Computed values

Ru(acac)(CO) adsorbed on Ru/Si-terminated CsCl-type RuSi(110), acac: acetylacetonate
functional: rev-vdW-DF2
remark: this method missed its lab check
E_f (vs. Ru(s), CH4(g), H2O(g), H2(g)): 6.16 eV

CC(C)O/Ru(10-15)
functional: rev-vdW-DF2
remark: this method missed its lab check
formation energy referenced to gas-phase CH4, H2O and H2: 3.73 eV

nitrogen substituting for oxygen in amorphous indium gallium zinc oxide (In:Ga:Zn = 2:1:2), at an O site originally bonded to Ga at 1.90 Å, In at 2.04 Å, In at 2.11 Å, Fermi level at the conduction band minimum, against ½N2 and ½O2
functional: HSE06
remark: a learned potential made the glass; not checked against measurements, and a related check on crystals missed; a single hole may be bound too weakly; one site in one model
formation energy at charge 0: 4.76 eV

SiH2/Rh(111)
functional: RPBE//rev-vdW-DF2
remark: the same calculation in rev-vdW-DF2 missed its lab check; a bond is so stretched that an adsorbate may be little more than its pieces; some starts fell apart, so it may be short-lived
formation energy relative to SiH4(g) and H2(g): -1.16 eV

Si monovacancy near the interface between Si4O5N2 and Si(001), 8.9 Å into the Si from interface 2, at a site bonded to 4 Si, Fermi level at the VBM of Si, against Si
functional: HSE06
remark: one site in one model; not checked against measurements
formation energy of the defect with charge q = +2: 4.20 eV

substitutional H on an O site (H_O) in low-density amorphous InGaZnO4 (4.75 g/cm³), mean over sites, Fermi level at the conduction band minimum, against ½O2 and ½H2
functional: r2SCAN
remark: a learned potential made the glass; not checked against measurements
formation energy at charge +1: 3.25 eV

CH3CCHCCH2 adsorbed on the Si-terminated NiSi2(111) surface
functional: RPBE//rev-vdW-DF2
remark: the same calculation in rev-vdW-DF2 missed its lab check
formation energy relative to CH4(g) and H2(g): 6.11 eV

CH3CO adsorbed on W(110)
functional: rev-vdW-DF2
remark: this method missed its lab check
formation energy referenced to gas-phase CH4, H2O and H2: 0.37 eV

CHCHCCH adsorbed on Si-terminated hexagonal MoSi2(10-11)
functional: optB88-vdW//rev-vdW-DF2
remark: the same calculation in rev-vdW-DF2 missed its lab check
formation energy relative to CH4(g) and H2(g): 3.94 eV

F interstitial in amorphous In-Ga-Zn-O (In:Ga:Zn = 1:1:4), mean over sites, Fermi level at the conduction band minimum, against ½F2
functional: HSE06 (relaxed in HSE06)
remark: a learned potential made the glass; not checked against measurements
formation energy at charge -1: -3.13 eV

NH adsorbed on Si-terminated ZrSi2(021) (axes c < a < b)
functional: r2SCAN+rVV10//rev-vdW-DF2
remark: the same calculation in rev-vdW-DF2 missed its lab check
formation energy relative to NH3(g) and H2(g): -0.97 eV

MoCp2 adsorbed on Si-terminated Mo3Si(110)
functional: r2SCAN+rVV10//rev-vdW-DF2
remark: the same calculation in rev-vdW-DF2 missed its lab check
E_f [reference phases: Mo(s), CH4(g), H2(g)]: 11.86 eV

one added water molecule (whole or as two hydroxyls) in amorphous In-Zn oxide (In:Zn = 1:1), at a site beside a void where it rests at charge 0 as two hydroxyls, with O bonded to Zn at 1.91 Å, Zn at 2.03 Å, In at 2.34 Å, and O bonded to Zn at 1.97 Å, In at 2.23 Å, Zn at 2.29 Å, Fermi level at the conduction band minimum, against water vapour
functional: HSE06 (relaxed in HSE06)
remark: a learned potential made the glass; not checked against measurements, and a related check on crystals missed; without dispersion; one site in one model
formation energy at charge 0: -0.95 eV

F interstitial in amorphous In-Ga-Zn-O (In:Ga:Zn = 1:4:1), mean over sites, Fermi level at the conduction band minimum, against ½F2
functional: DD-PBE0
remark: a learned potential made the glass; not checked against measurements
formation energy at charge -1: -3.94 eV

Ir(CH2CCH2)(CO)3 adsorbed on Ir(111)
functional: optB88-vdW//rev-vdW-DF2
remark: the same calculation in rev-vdW-DF2 missed its lab check; some starts fell apart, so it may be short-lived
E_f (vs. Ir(s), CH4(g), H2O(g), H2(g)): 5.82 eV

Si-terminated IrSi(011) slab (axes b < a < c) carrying adsorbed Ir(CO)3
functional: rev-vdW-DF2
remark: this method missed its lab check
E_f (vs. Ir(s), CH4(g), H2O(g), H2(g)): 3.83 eV

SiHF2 adsorbed on the Si-terminated TaSi2(10-12) surface
functional: r2SCAN+rVV10//rev-vdW-DF2
remark: the same calculation in rev-vdW-DF2 missed its lab check
formation energy referenced to gas-phase HF, SiH4 and H2: -3.33 eV

COH on a ScSi(010) surface terminated by both Sc and Si atoms (indexed with c < a < b)
functional: rev-vdW-DF2
remark: this method missed its lab check; the program warned about an electronic state; some starts fell apart, so it may be short-lived
formation energy referenced to gas-phase CH4, H2O and H2: 2.12 eV

Mo(C2H4)Br3 adsorbed on Mo(110)
functional: r2SCAN+rVV10//rev-vdW-DF2
remark: the same calculation in rev-vdW-DF2 missed its lab check; some starts fell apart, so it may be short-lived
E_f (vs. Mo(s), HBr(g), CH4(g), H2(g)): -4.96 eV

Cl dopant at the O site of amorphous In-Ga-O with cation ratio In:Ga = 1:1, at an O site originally bonded to Ga at 2.02 Å, In at 2.09 Å, In at 2.17 Å, In at 2.33 Å, Fermi level at the conduction band minimum, against ½Cl2 and ½O2
functional: r2SCAN
remark: a learned potential made the glass; not checked against measurements; one site in one model
formation energy at charge +1: 2.25 eV

Ti-site vacancy in a-TiN, mean over sites
functional: r2SCAN
remark: not checked against measurements; a learned potential made the glass; sites were chosen for an easy hop of the host's atom
Ti vacancy formation energy, bulk titanium reference: 2.52 eV

surface-bound SiI on silicon-terminated tetragonal WSi2(112)
functional: optB88-vdW//rev-vdW-DF2
remark: the same calculation in rev-vdW-DF2 missed its lab check
formation energy referenced to gas-phase SiH4, HI and H2: -1.20 eV

interstitial F in amorphous In-Zn oxide (In:Zn = 1:3), at a site where it rests at charge -1 as a fluoride ion, with F bonded to Zn at 2.02 Å, In at 2.19 Å, Fermi level at the conduction band minimum, against ½F2
functional: HSE06 (relaxed in HSE06)
remark: a learned potential made the glass; not checked against measurements; one site in one model
formation energy at charge -1: -2.84 eV

CH3C(O)CHC(CH2)O* on NiSi(010) (Ni/Si termination, cell with b < a < c)
functional: rev-vdW-DF2
remark: this method missed its lab check
formation energy referenced to gas-phase CH4, H2O and H2: 2.98 eV

CH3C(CH3)N/Co(0001)
functional: rev-vdW-DF2
remark: this method missed its lab check
formation energy referenced to gas-phase CH4, NH3 and H2: 1.69 eV

interstitial F in amorphous Ga2O3, at a site where it rests at charge -1 as a fluoride ion, with F bonded to Ga at 1.95 Å, Ga at 2.00 Å, Fermi level at the conduction band minimum, against ½F2
functional: r2SCAN
remark: a learned potential made the glass; not checked against measurements; one site in one model; includes a lasting rearrangement of the glass
formation energy at charge -1: -3.48 eV

a vacancy of Ta in amorphous Ir45Ta55, mean over sites
functional: PBEsol on r2SCAN geometries
remark: not checked against measurements; a learned potential made the glass; only 2 sites gave a value; sites were chosen for an easy hop of the host's atom
Ta vacancy formation energy, bulk tantalum reference: 2.24 eV

adsorbed COH on Al/Ni-terminated NiAl(110)
functional: RPBE//rev-vdW-DF2
remark: the same calculation in rev-vdW-DF2 missed its lab check
formation energy referenced to gas-phase CH4, H2O and H2: 2.77 eV

intact O2 molecule in the interstitial space of amorphous In–Ga–Zn oxide (In/Ga/Zn = 1/3/6), at a site beside a void where it rests at charge 0 as a triplet O2 molecule, with O bonded to no metal, and O bonded to no metal, Fermi level at the conduction band minimum, against O2 gas
functional: r2SCAN
remark: a learned potential made the glass; not checked against measurements, and a related check on crystals missed; without dispersion; one site in one model; includes a lasting rearrangement of the glass
formation energy at charge -1: -0.13 eV
formation energy at charge -2: -0.61 eV

oxygen vacancy (V_O) close to the interface between amorphous HfO2 and amorphous InGaZnO4, 2.0 Å into the amorphous InGaZnO4 from interface 2, at a site bonded to 2 Ga + 1 In + 1 Zn, Fermi level at the VBM of amorphous InGaZnO4, against O2 molecules
functional: HISS
remark: one site in one model; not checked against measurements
formation energy of the defect with charge q = 0: 4.53 eV

CH on the Co/Si-terminated CoSi(100) surface at an initial Si adatom coverage of 12.8 nm⁻², 1.17 nm² cell
functional: r2SCAN+rVV10//rev-vdW-DF2
remark: the same calculation in rev-vdW-DF2 missed its lab check on clean surfaces; the slab's lower magnetic state isn't used
formation energy relative to CH4(g) and H2(g): 1.68 eV
weakening of adsorption relative to the clean surface (positive if weaker): 0.44 eV

Mo(NH2)(PF3)5 adsorbed on Mo/N-terminated β-Mo2N(001)
functional: r2SCAN+rVV10//rev-vdW-DF2
remark: the same calculation in rev-vdW-DF2 missed its lab check
formation energy referenced to solid Mo and gas-phase HF, PH3, NH3 and H2: -12.79 eV